fluorite calcium fluoride, Tb_{Ca} defect, at the defect's most favorable μ limit by r2SCAN with HSE06 band edges (remark: further charges may be stable) => E_form (E_F at midgap) -2.59 eV
CdSbP [C2], C_{P} defect, at the defect's most favorable μ limit by r2SCAN+rVV10 with HSE06 band edges => E_form (E_F at midgap) 2.79 eV
Ba2Ge2Te5 [Pna21], I on Te's site, site 4a at 0.08 0.7 0.55, in the growth that favours it most by r2SCAN+rVV10 with HSE06 band edges => E_form (E_F at midgap) 0.48 eV
antifluorite beryllium carbide, V_{C} defect, at the defect's most favorable μ limit by r2SCAN with HSE06 band edges (remark: further charges may be stable) => E_form (E_F at midgap) 2.70 eV